DFT results

[PBEsol+D3(BJ)] Ga2TeSe [P3m1], P3m1 order with 17% unlike pairs (remark: doubtful: it includes the strain energy of another functional's geometry): relative energy taking the P3m1 atomic ordering with 0% unlike-species pairs as zero = -0.013 meV/atom
[HSE06] TiSnSe4 [P3m1], P3m1 order with 50% unlike pairs (remark: doubtful: it includes the strain energy of another functional's geometry): relative energy taking the P3m1 atomic ordering with 0% unlike-species pairs as zero = 30.17 meV/atom